DFT results

- tetragonal scandium indium aluminum nitride (Sc2InAl2N5) [I4mm], Y at the Sc position (YSc) (site 2 of 2), 1 in 10: r²SCAN (remark: doubtful: the cells may differ in a second way, such as a distortion that only some of them made, so their differences needn't come from the stated change) lattice constant a 3.165 Å, lattice constant c 21.80 Å, mean distance from the doped site to its 6 nearest neighbours 2.327 Å, change in volume per atom 2.818 %
- orthorhombic scandium oxide (Sc4O) [Cmce], (110) surface, 8.4 Å film: GGA-PBEsol work function 2.93 eV
- trigonal cesium iron gallium fluoride (CsFeGaF6) [P312], neutral native Ga interstitial (Ga(i)), 27-atom cell: optPBE-vdW net spin moment of the cell 11 μB, largest spin moment on one atom 3.552 μB
- YInGeS4 [P21], Zr substituting for Y, 1 in 4: mBJ net spin moment of the cell 1 μB, largest spin moment on one atom 0.571 μB
- monoclinic U2SbAsSe2 [P21/m], (010) surface, 8.0 Å film: GGA-PBEsol calculated band gap 0.00 eV
- orthorhombic zirconium titanium molybdenum silicide (ZrTiMo2Si4) [Pmm2]: HSE density of states within about 0.4 eV of the Fermi level 0.401 states/eV per atom
- trigonal TiP2O6F2 [P-3], isolated sheet, 2 layers: vdW-DF3-opt2 electron affinity 5.50 eV
- BaIn [Cmcm], (001) surface, 11.0 Å film: r²SCAN work function 2.48 eV
- orthorhombic HfTi2Ir2PdZnIn2 [Amm2]: GGA-PBEsol reflectance at 589 nm 54.19 %, refractive index at 589 nm 3.408, extinction coefficient at 589 nm 3.214, refractive index at 193 nm 1.290, extinction coefficient at 193 nm 2.159
- trigonal Sn2PtS2Se4 [P3m1], neutral S-on-Se antisite (SSe) (site 3 of 4), 63-atom cell: HISS calculated widest gap near the Fermi level 1.048 eV, calculated gap between filled and empty levels 1.048 eV
- JBW-type SiO2, neutral vacant Si site (VSi) (site 1 of 2), 36-atom cell: v2-sregTM net spin moment of the cell 3.998 μB, largest spin moment on one atom 0.769 μB
- orthorhombic S [P212121], neutral vacancy (VS) (site 2 of 4), 32-atom cell: DFT-LDA calculated widest gap near the Fermi level 1.614 eV, calculated gap between filled and empty levels 1.614 eV [observed: undoped S (Fddd): band gap 2.65 eV (298 K)]
- tetragonal barium aluminum oxide (Ba3AlO5) [I4/mcm], Y at the Ba position (YBa) (10-fold site), 1 in 24: HISS (remark: doubtful: this method may have relaxed the cell to another structure than the given one) density of states within about 0.4 eV of the Fermi level 0.359 states/eV per atom
- tetragonal Pd4Au4Bi intermetallic [I4/mmm], (110) surface, 12.3 Å film: v2-sregTM work function 5.06 eV
- hexagonal TiPdAl intermetallic [P63/mmc], (10-10) surface, 15.4 Å film: r2SCAN+SOC calculated band gap 0.00 eV
- Cd6ZnS7 [I-4m2]: DD-r2SCANH calculated widest gap near the Fermi level 2.703 eV, calculated gap between filled and empty levels 2.703 eV